Calculated properties

rev-vdW-DF2 run on a parallel bilayer of WSi2N4 in AbBcBbA AbBcBbA stacking, under a vertical pressure of 1 GPa, sites lettered from the bottom, anions in capitals (remark: not checked against measurements) finished: energy (enthalpy) relative to AbBcBbA BcCaCcB stacking = 78.81 meV per unit cell, distance from the top atomic plane of the lower layer to the bottom atomic plane of the upper layer = 3.355 Å